Computed values

r2SCAN+SOC run on Cu3Ir (space group P63/mmc), V_Ir^{×}, supercell size: 24 atoms finished: density of electronic states g(E) within roughly 0.4 eV on either side of the Fermi level = 0.778 states/eV per atom
r2SCAN+SOC run on HfTi3Ni3Si5 (space group Pm) finished: density of electronic states g(E) within roughly 0.4 eV on either side of the Fermi level = 0.624 states/eV per atom
vdW-DF3-opt1 run on Ir4MgSr2Sb3 (space group C222) finished: density of electronic states g(E) within roughly 0.4 eV on either side of the Fermi level = 0.536 states/eV per atom
LDA run on FeRh4 (space group I4/mmm) (remark: not the ground state) finished: density of electronic states g(E) within roughly 0.4 eV on either side of the Fermi level = 1.424 states/eV per atom, spin polarization P close to the Fermi level = 3.21 %, maximum atom-resolved spin moment = 2.356 Bohr magnetons
PBEsol run on SnMgCa (space group P4/nmm) finished: density of electronic states g(E) within roughly 0.4 eV on either side of the Fermi level = 0.246 states/eV per atom
BLYP run on A15 V3Ge (space group Pm-3n) finished: density of electronic states g(E) within roughly 0.4 eV on either side of the Fermi level = 1.328 states/eV per atom
optB88-vdW run on Sc8C3Se4O (space group R-3m), neutral Sc vacancy (next to 2 C and 1 O), 32-atom cell finished: density of electronic states g(E) within roughly 0.4 eV on either side of the Fermi level = 0.161 states/eV per atom
r2SCAN+SOC run on InPd12Zr3 (space group P4/mmm), V_Zr^{×} (site 2 of 2), supercell size: 32 atoms finished: density of electronic states g(E) within roughly 0.4 eV on either side of the Fermi level = 0.514 states/eV per atom
PBEsol run on Bi2AgPd9 (space group P4/mmm), O_i^{×}, supercell size: 24 atoms finished: density of electronic states g(E) within roughly 0.4 eV on either side of the Fermi level = 0.661 states/eV per atom
LDA run on Cu3Co11 (space group P-6m2), Au_Co (site 1 of 6), 9.09% Au-doped finished: density of electronic states g(E) within roughly 0.4 eV on either side of the Fermi level = 0.900 states/eV per atom, spin polarization P close to the Fermi level = -56.08 %, net spin magnetic moment per cell = 16.09 Bohr magnetons, maximum atom-resolved spin moment = 1.698 Bohr magnetons
r2SCAN+D3(BJ)-ATM run on Al3ZnTi2 (space group P2/m) finished: density of electronic states g(E) within roughly 0.4 eV on either side of the Fermi level = 0.461 states/eV per atom
r2SCAN+D3(BJ) run on Sn2TaS4Se2 (space group C2/m) finished: density of electronic states g(E) within roughly 0.4 eV on either side of the Fermi level = 0.242 states/eV per atom